Calculated properties

Within DFT (r2SCAN), the neutral H_i defect in Ti2TaAl9 in Fmmm, no. 69 (simulation box of 36 atoms) is found to have a displacement d_max of the most displaced host atom of 0.066 Å. The neutral Se_i defect in Hf2S3Se in Pm, no. 6 (simulation box of 24 atoms) was studied in r2SCAN+D3(BJ), where its displacement d_max of the most displaced host atom equals 1.166 Å. The neutral H_i defect in SnO2 in Pnma, no. 62 (simulation box of 48 atoms) was studied in DFT (r2SCAN), where its displacement d_max of the most displaced host atom equals 0.187 Å. The neutral Si_i defect in ZrPt2Si2 in P4/nmm, no. 129 (simulation box of 40 atoms) was studied in DFT (PBEsol), where its displacement d_max of the most displaced host atom equals 1.518 Å. The neutral O_i defect in BaMg2Sb2 in C2/c, no. 15 (simulation box of 40 atoms) was studied in DFT (r2SCAN), where its displacement d_max of the most displaced host atom equals 0.404 Å. The neutral Al_i defect in Mg3Ag12Al in P4/mmm, no. 123 (simulation box of 32 atoms) was studied in DFT (r2SCAN), where its displacement d_max of the most displaced host atom equals 0.864 Å. Within DFT (r2SCAN), the neutral Al_i defect in Sc2AgAl2 in P4/mbm, no. 127 (simulation box of 30 atoms) is found to have a displacement d_max of the most displaced host atom of 1.219 Å. The neutral V_F defect (6-fold site) in CsK2PdF5 in P4/mbm, no. 127 (simulation box of 36 atoms) was studied in hybrid DFT (HSE06), where its displacement d_max of the most displaced host atom equals 0.316 Å. Within DFT (r2SCAN), the neutral H_i defect in TiNi4Au in F-43m, no. 216 (simulation box of 24 atoms) is found to have a displacement d_max of the most displaced host atom of 0.135 Å. The neutral B_i defect in LaYSbO2 in I4mm, no. 107 (simulation box of 25 atoms) was studied in DFT (r2SCAN), where its displacement d_max of the most displaced host atom equals 0.831 Å. The neutral V_Sn defect (site 4 of 4) in Sn4GeSi7 in Cm, no. 8 (simulation box of 36 atoms) was studied in DFT (r2SCAN), where its displacement d_max of the most displaced host atom equals 2.553 Å. The neutral C_i defect in VCrPd6 in P4/mmm, no. 123 (simulation box of 32 atoms) was studied in DFT (PBEsol), where its displacement d_max of the most displaced host atom equals 0.094 Å. Within DFT (r2SCAN), a neutral H interstitial in BaMgAsH in P4/nmm (32-atom cell) is found to have a displacement d_max of the most displaced host atom of 0.123 Å. A neutral H interstitial in NaLa2FeO6 in R-3 (30-atom cell) was studied in DFT (r2SCAN), where its displacement d_max of the most displaced host atom equals 0.227 Å. Within DFT (r2SCAN), a neutral F vacancy (site 2 of 3) in AgRhF5 in C2/c (28-atom cell) is found to have a displacement d_max of the most displaced host atom of 0.296 Å. Within DFT (r2SCAN), the neutral H_i defect in La2ZnGa2 in C2/m, no. 12 (simulation box of 30 atoms) is found to have a displacement d_max of the most displaced host atom of 0.172 Å. Within DFT (r2SCAN), the neutral Li_i defect in BeCdSe2 in I-42d, no. 122 (simulation box of 32 atoms) is found to have a displacement d_max of the most displaced host atom of 0.282 Å. The neutral Pt_Ca defect in CaPtAl in Pbcm, no. 57 (simulation box of 24 atoms) was studied in DFT (r2SCAN), where its displacement d_max of the most displaced host atom equals 0.243 Å. Within DFT (r2SCAN), the neutral H_i defect in CaRh3Ga2 in P6/mmm, no. 191 (simulation box of 36 atoms) is found to have a displacement d_max of the most displaced host atom of 0.100 Å. The neutral C_i defect in SnSi4C2Ge3 in Cm, no. 8 (simulation box of 30 atoms) was studied in DFT (r2SCAN), where its displacement d_max of the most displaced host atom equals 0.964 Å. The neutral Si_i defect in Mg2IrSi2 in P4/mbm, no. 127 (simulation box of 40 atoms) was studied in DFT (PBEsol), where its displacement d_max of the most displaced host atom equals 2.640 Å. Within DFT (r2SCAN), a neutral B interstitial in Mg5Pd4In4 in P-1 (26-atom cell) is found to have a displacement d_max of the most displaced host atom of 0.399 Å. The neutral H_i defect in YSc2Zn in P4mm, no. 99 (simulation box of 32 atoms) was studied in DFT (r2SCAN), where its displacement d_max of the most displaced host atom equals 0.038 Å. The neutral H_i defect in ZnAs2 in I4_122, no. 98 (simulation box of 24 atoms) was studied in DFT (r2SCAN), where its displacement d_max of the most displaced host atom equals 0.451 Å.